## the gas-phase protolysis Rh(Me-amd)(CO)2 + HI → RhI(CO)2 + HMe-amd, HMe-amd: N,N'-dimethylacetamidine, Me-amd: N,N'-dimethylacetamidinate
ωB97X-D3(BJ) results
interatomic distance R(Rh-I) of the newly created bond in the first product: 2.53 Å
Mayer bond order (MBO) of the newly formed Rh–I bond in the first product: 0.92
Rh Hirshfeld charge (first product): 0.21 e
H–N internuclear separation for the new bond in the second-listed product: 1.00 Å
second-product Mayer bond order for the newly created H–N bond: 0.97